Simulation summary

formula	symmetry	system	method	remark	result
L12 TiPd₃	-	Cd substituting for Pd (Cd_Pd), 1 in 24	PBEsol	-	electronic DOS in a window of about ±0.4 eV centered on the Fermi energy 1.123 states/eV per atom
MgRh2NiN	P4/mmm	Ga substituting for Ni, 1 in 6	PBEsol	-	electronic DOS in a window of about ±0.4 eV centered on the Fermi energy 0.554 states/eV per atom
Ti₄AuC₂As	#187	-	HISS	-	electronic DOS in a window of about ±0.4 eV centered on the Fermi energy 0.464 states/eV per atom
Sc₄PAsSb₂	#10	neutral As on the P site (As_P), 32-atom cell	PBEsol	-	electronic DOS in a window of about ±0.4 eV centered on the Fermi energy 0.256 states/eV per atom
AgSn₂TeSe₃	#166	neutral Ag-site vacancy (V_Ag), 28-atom cell	HSE12s	-	electronic DOS in a window of about ±0.4 eV centered on the Fermi energy 0.319 states/eV per atom
strontium nickel silicide SrNiSi₃	#107	Al substituting for Si (Al_Si) (5-fold site), 1 in 27	OFR2	-	electronic DOS in a window of about ±0.4 eV centered on the Fermi energy 0.331 states/eV per atom
europium magnesium antimonide EuMg₂Sb₂	#164	-	TM	-	electronic DOS in a window of about ±0.4 eV centered on the Fermi energy 1.473 states/eV per atom; DOS spin polarization near E_F 97.33 %; highest spin moment of any atom 6.509 μB
intermetallic Fe₂Co	#164	Ga substituting for Co (Ga_Co), 1 in 9	BEEF-vdW	-	electronic DOS in a window of about ±0.4 eV centered on the Fermi energy 0.711 states/eV per atom; DOS spin polarization near E_F -37.26 %; total spin moment per cell 58.31 μB; highest spin moment of any atom 2.540 μB
intermetallic MgRh₅Zn₄	#123	Al substituting for Zn (Al_Zn) (site 2 of 2), 1 in 16	HSE06	doubtful: the average over energy may be far from the value at the Fermi level itself, and can even change the other way	electronic DOS in a window of about ±0.4 eV centered on the Fermi energy 0.347 states/eV per atom
intermetallic Zr₃Co₂PtAl₃	#189	-	OFR2	-	electronic DOS in a window of about ±0.4 eV centered on the Fermi energy 0.595 states/eV per atom
Ta₂Mo₂S₃Se₅	#156	-	optB88-vdW	-	electronic DOS in a window of about ±0.4 eV centered on the Fermi energy 0.380 states/eV per atom
intermetallic Ag₂Zn₈Ga	#12	-	r2SCAN+D3(BJ)-ATM	-	electronic DOS in a window of about ±0.4 eV centered on the Fermi energy 0.265 states/eV per atom